Simulation summary

When a C atom (in a molecule with no bond to the surface; bonded to H and 2 O) of intact adsorbed HCOOH on (101)-oriented α-cristobalite SiO2 with surface concentrations of 2.4 × 10¹⁴ OSi(CH3)3/cm² and 2.4 × 10¹⁴ OH/cm² (at a coverage of 0.61/nm²) is calculated with PBEsol ΔSCF on r²SCAN+rVV10 geometries (remark: its lab check passed, but had no case like this; one of several forms of this termination; at best metastable, as a reacted form is lower; less sure, as electrons probably drifted into a level that the hole pulls down), the core-level C 1s binding energy (from the vacuum level of the adsorbate-free surface, calibrated to one measured line) is 294.17 eV.